Computed values

1. Zr2SnSi3 [Pmmn]: r2SCAN bulk modulus K 112 GPa
2. Bi3SbTe6 [P21/m, monoclinic]: r2SCAN with independent particles and HSE06's gap, where absorption reaches 1 per μm (remark: by direct transitions alone, 0.13 eV above the indirect gap) optical absorption edge taken at α = 1 μm⁻¹ 1.05 eV